Computed values

| formula | system | method | remark | result |
|---|---|---|---|---|
| abstraction AlH(CH3)2(g) + NH2(g) → AlH(CH2)(CH3)(g) + NH3(g) | - | ωB97M-V//ωB97X-D3(BJ) | this method missed its lab check on activation energies | activation enthalpy at 298 K (from separated reactants, doublet path) -32.5 kJ/mol |
| the gas-phase reaction Al(CH3CH(CH3)O)Cl2 → AlHCl2 + CH3C(CH3)O | - | ωB97M(2)//PBE0-D3(BJ) | the same calculation in ωB97M-V missed its lab check on main-group barriers; the saddle lies below the separated products | activation enthalpy at 298 K (one step) 121.8 kJ/mol |
| gas-phase reaction Al(CH3CH(CH3)O)(CH3)2 + SiH(OSiH3)3 → AlH(CH3CH(CH3)O)(CH3) + Si(CH3)(OSiH3)3 | second reactant: a molecular model of a hydride; surface modeled: silica | r2SCAN-D4//ωB97X-D3(BJ) | not checked against measurements | activation enthalpy at 298 K (from separated reactants, singlet path) 70.6 kJ/mol |
| gas-phase reaction Ru(EtCp)(dmpd) + Si(NH2)4 → Ru(NHSi(NH2)3)(dmpd) + EtCpH | second reactant: a molecular model of an amino group; surface modeled: silicon nitride; EtCpH: 1-ethylcyclopentadiene, dmpd: 2,4-dimethylpentadienyl | PW6B95-D3(BJ)//ωB97X-D3(BJ) | not checked against measurements; the saddle lies below the separated products; another of the model's groups binds in the highest saddle, which may lie too low | activation enthalpy at 298 K (from separated reactants, singlet path) 156.1 kJ/mol |
| gas-phase oxidative addition CoCp(CO) + SiH2Cl2 → Co(SiH2Cl)CpCl(CO) | - | PBE0-D3(BJ)//ωB97X-D3(BJ) | the same calculation in ωB97M-V missed its lab check on activation energies | activation enthalpy at 298 K (from separated reactants, triplet path) 34.6 kJ/mol |
| gas-phase reaction BMe2(OEt) → BMe2(OH) + C2H4 | - | ωB97M(2)//PBE0-D3(BJ) | not checked against measurements | activation enthalpy at 298 K (one step) 269.8 kJ/mol |
| the gas-phase reaction MoO2Br2 + SiF(OSiH3)3 → MoO(OSi(OSiH3)3)Br2F | second reactant: a molecular model of a fluoride; surface modeled: silica | ωB97M-V//ωB97X-D3(BJ) | not checked against measurements; part of the path wasn't followed, so the barrier may be higher | activation enthalpy at 298 K (from separated reactants, singlet path) 79.2 kJ/mol |
| gas-phase reaction Te(iPr)2 + HF → Te(iPr)F + C3H8 | - | r2SCAN-D4//PBE0-D3(BJ) | not checked against measurements; the barrier from the reactants' complex may be much higher | activation enthalpy at 298 K (one step, from separated reactants) 183.7 kJ/mol |
| gas-phase reaction SiCl4 + HF → SiFCl3 + HCl | - | r2SCAN-D4//PBE0-D3(BJ) | not checked against measurements; the barrier from the reactants' complex may be much higher | activation enthalpy at 298 K (one step, from separated reactants) 104.3 kJ/mol |
| the gas-phase reaction Al(CH3CH(CH2)CH3)2(Me-amd) → Al(CH3CH(CH2)CH3)(Me-amd)(CH3) + CH3CHCH2 | Me-amd: N,N'-dimethylacetamidinate | CCSD(T)//PBE0-D3(BJ) | the same calculation in ωB97M-V missed its lab check on main-group barriers | activation enthalpy at 298 K (one step) 224.2 kJ/mol |
| gas-phase conversion of MoF6 to Mo(NH2NH)F5 via protonolysis by N2H4 with release of HF | - | r2SCAN-D4//ωB97X-D3(BJ) | the same calculation in ωB97M-V missed its lab check on activation energies | activation enthalpy at 298 K (from separated reactants, singlet path) 12.9 kJ/mol |
| oxygen atom transfer between MoOCl3 and CO to give MoCl3 and CO2 in the gas phase | - | r2SCAN-D4//ωB97X-D3(BJ) | the same calculation in ωB97M-V missed its lab check on activation energies | activation enthalpy at 298 K (from separated reactants, quartet path) 223.3 kJ/mol |